MnFe8 (I4/mmm) by r²SCAN → elongation ratio of the Wulff shape 1.01, flatness of the Wulff construction 1, fractional area of the dominant set of symmetry-equivalent faces on the Wulff polyhedron 23 %, average surface energy γ_avg of the Wulff particle 2.38 J/m2, formation energy of a 5 nm nanoparticle 0.265 eV atom⁻¹, equilibrium morphology sphericity 0.97
A15 SnZr3 by r²SCAN → elongation ratio of the Wulff shape 1, flatness of the Wulff construction 1, average surface energy γ_avg of the Wulff particle 1.547 J/m2, formation energy of a 5 nm nanoparticle -0.132 eV atom⁻¹, equilibrium morphology sphericity 0.98
TaSc4N5 (Immm) by r²SCAN → elongation ratio of the Wulff shape 1.01, flatness of the Wulff construction 1.005, average surface energy γ_avg of the Wulff particle 1.45 J/m2, formation energy of a 5 nm nanoparticle -1.879 eV atom⁻¹, equilibrium morphology sphericity 0.81
HfTaGe (Pnma) by r2SCAN+rVV10 → elongation ratio of the Wulff shape 1, flatness of the Wulff construction 1.042, fractional area of the dominant set of symmetry-equivalent faces on the Wulff polyhedron 30 %, average surface energy γ_avg of the Wulff particle 2.56 J/m2, formation energy of a 5 nm nanoparticle -0.303 eV atom⁻¹, equilibrium morphology sphericity 0.95
CuPdHf4 (Cmmm) by r²SCAN → elongation ratio of the Wulff shape 1.01, flatness of the Wulff construction 1.1, average surface energy γ_avg of the Wulff particle 1.926 J/m2, formation energy of a 5 nm nanoparticle -0.039 eV atom⁻¹, equilibrium morphology sphericity 0.95
Mn5O8 (C2/m) by r2SCAN+U → elongation ratio of the Wulff shape 1.01, flatness of the Wulff construction 1.327, fractional area of the dominant set of symmetry-equivalent faces on the Wulff polyhedron 30 %, average surface energy γ_avg of the Wulff particle 1.04 J/m2, formation energy of a 5 nm nanoparticle -1.888 eV atom⁻¹, equilibrium morphology sphericity 0.92
GaInAg2Te4 (I-4) by r2SCAN+rVV10 → elongation ratio of the Wulff shape 1.17, flatness of the Wulff construction 1, fractional area of the dominant set of symmetry-equivalent faces on the Wulff polyhedron 41 %, average surface energy γ_avg of the Wulff particle 0.41 J/m2, formation energy of a 5 nm nanoparticle -0.205 eV atom⁻¹, equilibrium morphology sphericity 0.93
scheelite WSrO4 (I4_1/a) by r2SCAN+U → elongation ratio of the Wulff shape 1, flatness of the Wulff construction 1.18, fractional area of the dominant set of symmetry-equivalent faces on the Wulff polyhedron 38 %, average surface energy γ_avg of the Wulff particle 0.64 J/m2, formation energy of a 5 nm nanoparticle -2.753 eV atom⁻¹, equilibrium morphology sphericity 0.941
Cu2NiO2 (C2/c) by r²SCAN → elongation ratio of the Wulff shape 1.08, flatness of the Wulff construction 1.02, fractional area of the dominant set of symmetry-equivalent faces on the Wulff polyhedron 25 %, average surface energy γ_avg of the Wulff particle 0.849 J/m2, formation energy of a 5 nm nanoparticle -0.535 eV atom⁻¹, equilibrium morphology sphericity 0.94
Ga2Zn15Y2 (R-3m) by r2SCAN+rVV10 → elongation ratio of the Wulff shape 1.09, flatness of the Wulff construction 1, fractional area of the dominant set of symmetry-equivalent faces on the Wulff polyhedron 26 %, average surface energy γ_avg of the Wulff particle 1.36 J/m2, formation energy of a 5 nm nanoparticle -0.119 eV atom⁻¹, equilibrium morphology sphericity 0.97
Co7Mn (Fm-3m) by r²SCAN → elongation ratio of the Wulff shape 1, flatness of the Wulff construction 1, average surface energy γ_avg of the Wulff particle 2.486 J/m2, formation energy of a 5 nm nanoparticle 0.215 eV atom⁻¹, equilibrium morphology sphericity 0.97
Ti7Bi (I4/mmm) by r2SCAN+rVV10 → elongation ratio of the Wulff shape 1, flatness of the Wulff construction 1.22, average surface energy γ_avg of the Wulff particle 1.73 J/m2, formation energy of a 5 nm nanoparticle 0.176 eV atom⁻¹, equilibrium morphology sphericity 0.95
AlY (Cmcm) by r²SCAN → elongation ratio of the Wulff shape 1, flatness of the Wulff construction 1.323, fractional area of the dominant set of symmetry-equivalent faces on the Wulff polyhedron 48 %, average surface energy γ_avg of the Wulff particle 1.06 J/m2, formation energy of a 5 nm nanoparticle -0.241 eV atom⁻¹, equilibrium morphology sphericity 0.89
Th4Ge3Se (I4/mmm) by r2SCAN+rVV10 → elongation ratio of the Wulff shape 1.03, flatness of the Wulff construction 1, average surface energy γ_avg of the Wulff particle 1.10 J/m2, formation energy of a 5 nm nanoparticle -0.906 eV atom⁻¹, equilibrium morphology sphericity 0.82
Ir2Ba3O9 (R-3c) by r²SCAN → elongation ratio of the Wulff shape 1, flatness of the Wulff construction 1.265, fractional area of the dominant set of symmetry-equivalent faces on the Wulff polyhedron 65 %, average surface energy γ_avg of the Wulff particle 0.56 J/m2, formation energy of a 5 nm nanoparticle -1.843 eV atom⁻¹, equilibrium morphology sphericity 0.89
Ba2LuO4 (I4/mmm) by r²SCAN → elongation ratio of the Wulff shape 1, flatness of the Wulff construction 1.45, average surface energy γ_avg of the Wulff particle 0.64 J/m2, formation energy of a 5 nm nanoparticle -2.890 eV atom⁻¹, contribution of {001} to the surface area of the equilibrium crystal shape (ECS) 13.2 %
Ni3Nb2Si Laves phase by r²SCAN → elongation ratio of the Wulff shape 1, flatness of the Wulff construction 1, average surface energy γ_avg of the Wulff particle 2.57 J/m2, formation energy of a 5 nm nanoparticle -0.248 eV atom⁻¹, equilibrium morphology sphericity 0.98
Cr3In2O8 (C2/m) by r2SCAN+rVV10 → elongation ratio of the Wulff shape 1.062, flatness of the Wulff construction 1.01, fractional area of the dominant set of symmetry-equivalent faces on the Wulff polyhedron 31 %, average surface energy γ_avg of the Wulff particle 1.47 J/m2, formation energy of a 5 nm nanoparticle -2.055 eV atom⁻¹, equilibrium morphology sphericity 0.93
CaLu2O4 (Pnma) by r²SCAN → elongation ratio of the Wulff shape 1.165, flatness of the Wulff construction 1.11, fractional area of the dominant set of symmetry-equivalent faces on the Wulff polyhedron 28 %, average surface energy γ_avg of the Wulff particle 1.31 J/m2, formation energy of a 5 nm nanoparticle -3.506 eV atom⁻¹, equilibrium morphology sphericity 0.93
RuWP (Pnma) by r²SCAN → elongation ratio of the Wulff shape 1.07, flatness of the Wulff construction 1.02, fractional area of the dominant set of symmetry-equivalent faces on the Wulff polyhedron 37 %, average surface energy γ_avg of the Wulff particle 2.145 J/m2, formation energy of a 5 nm nanoparticle -0.136 eV atom⁻¹, equilibrium morphology sphericity 0.95
NiTa2Se5 (Cmcm) by r2SCAN+rVV10 → elongation ratio of the Wulff shape 1.34, flatness of the Wulff construction 3.38, fractional area of the dominant set of symmetry-equivalent faces on the Wulff polyhedron 58 %, average surface energy γ_avg of the Wulff particle 0.36 J/m2, formation energy of a 5 nm nanoparticle -0.746 eV atom⁻¹, equilibrium morphology sphericity 0.69
InAuSr (Pnma) by r2SCAN+rVV10 → elongation ratio of the Wulff shape 1.08, flatness of the Wulff construction 1.1, fractional area of the dominant set of symmetry-equivalent faces on the Wulff polyhedron 34 %, average surface energy γ_avg of the Wulff particle 0.85 J/m2, formation energy of a 5 nm nanoparticle -0.560 eV atom⁻¹, equilibrium morphology sphericity 0.95
Pt7Co5 (Cm) by r²SCAN → elongation ratio of the Wulff shape 1.028, flatness of the Wulff construction 1.03, fractional area of the dominant set of symmetry-equivalent faces on the Wulff polyhedron 32 %, average surface energy γ_avg of the Wulff particle 1.85 J/m2, formation energy of a 5 nm nanoparticle 0.104 eV atom⁻¹, equilibrium morphology sphericity 0.93
NiWO4 (P2/c) by r2SCAN+U → elongation ratio of the Wulff shape 1.126, flatness of the Wulff construction 1.25, fractional area of the dominant set of symmetry-equivalent faces on the Wulff polyhedron 25 %, average surface energy γ_avg of the Wulff particle 0.94 J/m2, formation energy of a 5 nm nanoparticle -1.858 eV atom⁻¹, equilibrium morphology sphericity 0.92